compound & space group & system & theory & result \\
\hline
La3Cu3Sb4 & No. 220 & - & a learned potential, at 300 K with vibrations, on a structure that the potential relaxed and DFT didn't & finite-temperature volume V at room temperature (MLIP, vibrations included) 23.70 Å³ per atom \\
Li5Sb & P6/mmm & - & r2SCAN meta-GGA & mass density 2.46 g/cm³; formation energy with respect to competing phases 22 meV per atom; E_coh 2.21 eV per atom; D(EF) 0.09 per eV per atom \\
IrSi3As3 & Cm & - & r²SCAN+rVV10 & mass density 6.46 g/cm³; formation energy with respect to competing phases -30 meV per atom; E_coh 4.81 eV per atom \\
YbGa3 & No. 221 & - & DFT (PBEsol) & f → unoccupied band transition energy within Hubbard-I 5.6 eV \\
CaSc3O4 & No. 221 & - & r2SCAN meta-GGA & mass density 4.29 g/cm³; formation energy with respect to competing phases 150 meV per atom; E_coh 6.27 eV per atom; D(EF) 0.35 per eV per atom \\
Cu2InCrS4 & No. 6 & - & r2SCAN meta-GGA & formation enthalpy -0.6 eV per atom \\
Bi2In2Te3Se2 & No. 166 & - & optB86b-vdW & magnetic moment per atom 0.0 Bohr magnetons per atom \\
Ca2Hg & No. 62 & - & r2SCAN meta-GGA & V/N 31 Å³ per atom \\
Nb2Mo2O11 & C2 & - & r²SCAN+rVV10 & mass density 4.38 g/cm³; formation energy with respect to competing phases 22 meV per atom; E_coh 6.25 eV per atom \\
TlSbO3 & No. 163 & start: r²SCAN & G0W0 from r²SCAN & minimum direct G0W0 band gap (r2SCAN starting point) 4.17 eV; minimum direct gap minus fundamental gap from G0W0 on top of r2SCAN 0.00 eV \\
Na5As2H & R3m & - & r2SCAN meta-GGA & theoretical Kane energy EP of the lowest direct interband transition 3.63 eV; theoretical blueshift of the optical absorption onset from the electronic band gap 0.06 eV \\
lucabindiite (KAs4O6Cl) & - & - & r²SCAN+rVV10 & formation enthalpy -1.5 eV per atom \\
LaB2N3 & No. 8 & - & PBE0 & bandgap calculated with the PBE0 hybrid functional 3.58 eV \\
α-PbO2-type iridium oxide & - & - & r²SCAN, from the optical spectrum & plasma frequency ωp of the free electrons 2.56 eV \\
Pd4Be3 & No. 123 & - & r2SCAN meta-GGA & magnetic moment per atom 0.0 Bohr magnetons per atom \\
RaMg(CO3)2 & No. 166 & - & HSE06 hybrid DFT & theoretical band gap 6.1 eV \\